Calculated properties

polar orthorhombic (Pca21) ZrO2 with Sc on 18.8% of the cation sites and compensating vacancies on 4.69% of the O sites, stress-free, one quasi-random Zr26Sc6O61 cell, single domain, axis 1 the long one and 3 along the polarization as counted from fluorite | GGA-PBEsol (remark: not checked against measurements; a more distorted form of the stress-free polar phase is lower) | e31 0.67 C/m2 | e32 -1.14 C/m2 | e15 0.13 C/m2 | e24 1.11 C/m2
Ca-substituted polar orthorhombic ZrO₂ with Ca on 3.12% of cation sites and 1.56% of the O sites vacant to compensate it, single-domain (001) epitaxial film at -2% in-plane biaxial strain, single Zr₃₁CaO₆₃ SQS, 1 ∥ long axis, 3 ∥ polarization defined relative to the fluorite phase | GGA-PBEsol (remark: not checked against measurements) | e31 -0.43 C/m2 | e32 -1.88 C/m2 | e15 0.00 C/m2 | e24 0.85 C/m2
wurtzite Al₀.₆₇Sc₀.₃₃N alloyed with Zn and Ti at 8.33% and 8.33% of the cation sites, respectively, single-domain, fully relaxed Al₂₄Sc₁₆Ti₄Zn₄N₄₈ supercell, one special quasi-random structure | HSE (remark: not checked against measurements) | e31 -0.66 C/m2 | e15 -0.18 C/m2 | piezoelectric stress constant e31,f of a clamped thin film -3.03 C/m2
polar orthorhombic (Pca21) HfO2 with Sr on 9.38% of the cation sites and compensating vacancies on 4.69% of the O sites, stress-free, one quasi-random Hf29Sr3O61 cell, single domain, axis 1 the long one and 3 along the polarization as counted from fluorite | r2SCAN+rVV10 (remark: not checked against measurements; the polar phase is strongly distorted) | e31 0.72 C/m2 | e32 -0.49 C/m2 | e15 0.45 C/m2 | e24 0.83 C/m2
polar orthorhombic (Pca21) ZrO2 with Sr on 3.12% of the cation sites and compensating vacancies on 1.56% of the O sites, (001) film at -2% biaxial strain, one quasi-random Zr31SrO63 cell, single domain, axis 1 the long one and 3 along the polarization as counted from fluorite | GGA-PBEsol (remark: not checked against measurements) | e31 -0.65 C/m2 | e32 -1.98 C/m2 | e15 -0.05 C/m2 | e24 0.80 C/m2
wurtzite Al₀.₆₇Sc₀.₃₃N with 8.33% B on the cation sublattice, (0001) growth plane, +3% biaxial strain, one quasi-random Al₂₈Sc₁₆B₄N₄₈ simulation cell, free of domain walls | r²SCAN (remark: not checked against measurements) | e31 -0.62 C/m2 | e15 -0.07 C/m2 | piezoelectric stress constant e31,f of a clamped thin film -3.23 C/m2
polar Pca2₁ phase of Hf₀.₅Zr₀.₅O₂ with 12.5 cat.% Ga and 12.5 cat.% Ta, σ = 0, Hf₁₂Zr₁₂Ga₄Ta₄O₆₄ SQS (one configuration), monodomain, direction 1 = longest axis, direction 3 = +P defined from the fluorite structure | LDA (remark: not checked against measurements) | e31 -2.42 C/m2 | e32 -1.92 C/m2 | e15 -0.34 C/m2 | e24 0.93 C/m2
Ca-substituted polar orthorhombic HfO₂ with Ca on 3.12% of cation sites and 1.56% of the O sites vacant to compensate it, single-domain (111) epitaxial film at +3% in-plane biaxial strain, single Hf₃₁CaO₆₃ SQS, 1 ∥ long axis, 3 ∥ polarization defined relative to the fluorite phase | GGA-PBEsol (remark: not checked against measurements) | e31 -2.74 C/m2 | e32 -1.93 C/m2 | e15 -0.44 C/m2 | e24 0.80 C/m2